Calculated properties

clean (110) surface of tungsten, C atom (in C6H17N3Si; bonded to 3 H and N; C-N 1.45 Å) of reacted SiH(NMe2)3 (split into C6H18N3Si (on W) and H (on W)), θ = 0.88 nm⁻²
functional: r²SCAN on r²SCAN+rVV10 geometries
remark: other products may be lower
Bader charge of C (ground state): 0.33 e

Ru–CH2C(CH)CH2 bond cleavage in adsorbed Ru(CH2C(CH)CH2) on Ru(10-11), with both fragments staying adsorbed
functional: harmonic transition-state theory on r²SCAN+rVV10//rev-vdW-DF2
remark: the same calculation in rev-vdW-DF2 missed its lab check on barriers; the saddle is mainly another motion than the bond's breaking
log10 of the forward rate constant in s⁻¹ (200 °C): 3.9
log10 of the forward rate constant in s⁻¹ (300 °C): 5.5
log10 of the forward rate constant in s⁻¹ (400 °C): 6.7
log10 of the backward rate constant in s⁻¹ (300 °C, per site at unit coverages): 5.9

cubic TiN (Fm-3m, cubic), hydrogen interstitial defect, lowest-energy site, H referenced to gas-phase H2
functional: PBEsol on rescaled r²SCAN geometries
remark: not checked against measurements
solution energy (without zero-point energy): 2.23 eV
solution energy (with zero-point energy from r2SCAN): 2.35 eV

a-HfO2 (6.7 OH/nm²), tetrakis(dimethylamido)hafnium adsorbed on a full inhibitor layer of methoxytrimethylsilane (bound by SiMe3(OMe) + H* → SiC3H9* + CH4O; 2.5 per nm²), lateral cell area: 1.19 nm²
functional: transition-state theory on optB88-vdW//r²SCAN+rVV10
remark: not checked against measurements; one patch of a glass that a learned potential made; with estimated vibrations
Arrhenius activation energy of molecular desorption (250 °C): 1.05 eV
log10 of the rate constant of molecular desorption in s⁻¹ (150 °C): 6.5
log10 of the rate constant of molecular desorption in s⁻¹ (250 °C): 9.0
log10 of the rate constant of molecular desorption in s⁻¹ (350 °C): 10.6